Pd₂GeO₆ (C2/m), electrons in the conduction band; HSE06 + spin-orbit coupling; maximum S²σ/τ at 300 K: 8.4 ×10¹⁰ W/(m K² s); maximum S²σ/τ at 600 K: 26 ×10¹⁰ W/(m K² s); maximum S²σ/τ at 900 K: 45 ×10¹⁰ W/(m K² s)